DFT results

Formula, Symmetry, System, Method, Remark, Vertical photoionization energy (electron release from charge -4) [eV]
monoclinic HfO2, "P21/c, no. 14", "Pd replacing Hf, total magnetization (μB): 1 for q = -3, 0 for q = -4", HISS, it has rearranged away from the named sites; a lower electronic state was found; such values missed their lab check, 2.91